DFT results

With HSE06 on r2SCAN geometries, we obtain for an In atom (bonded to 6 O; 3.05 Å from the defect) at an O vacancy holding two H (charge +2; as one H on metal and a hydroxyl; the missing O was bonded to 4 In; nearest metals In at 1.9 Å, In at 2.0 Å, In at 2.4 Å, In at 2.6 Å and In at 3.3 Å) in amorphous In-Zn-O with In:Zn = 2:1 (remark: such values missed their lab check, which had only other elements; a learned potential made the glass; includes a lasting rearrangement of the glass) a ¹¹⁵In nuclear quadrupole coupling constant (C_Q) of -106 MHz. Calculations on an In atom (bonded to 5 O at 2.02 to 2.32 Å) in amorphous In-Ga-O with In:Ga = 3:1 (quenched structure 6, no defects) with r2SCAN with semicore states (remark: such values missed their lab check, which had only other elements; a learned potential made the glass) yield a ¹¹⁵In nuclear quadrupole coupling constant (C_Q) of 282 MHz. Calculations on an In atom (bonded to 6 O; 3.56 Å from the defect) at an O vacancy (charge +2; the missing O was bonded to 1 Ga and 2 Zn; nearest metals Ga at 2.2 Å, Zn at 2.4 Å, Zn at 2.6 Å, Ga at 3.2 Å and Ga at 3.5 Å) in amorphous oxide with a metal composition of In:Ga:Zn = 1:4:1 with LAK on r2SCAN geometries (remark: such values missed their lab check, which had only other elements; a learned potential made the glass; includes a lasting rearrangement of the glass) yield a ¹¹⁵In nuclear quadrupole coupling constant (C_Q) of -156 MHz. With DFT-r2SCAN, we obtain for an In atom (bonded to 6 O; 3.65 Å from the defect) at an O vacancy with one H 3.3 Å away (charge -1; as H on metal; the missing O was bonded to 2 Ga and 1 Zn; the metals nearest to the vacant site are Ga at 1.6 Å, In at 2.0 Å, Ga at 2.2 Å, Zn at 3.3 Å and In at 3.7 Å) in amorphous oxide with a metal composition of In:Ga:Zn = 10:1:1 (remark: such values missed their lab check, which had only other elements; a learned potential made the glass; it may ionize in a larger cell; metals trap two of the electrons, and in HSE06 such forms are almost never as stable as charge +1; includes a lasting rearrangement of the glass) a ¹¹⁵In nuclear quadrupole coupling constant (C_Q) of 284 MHz and a quadrupole asymmetry parameter η of 0.22.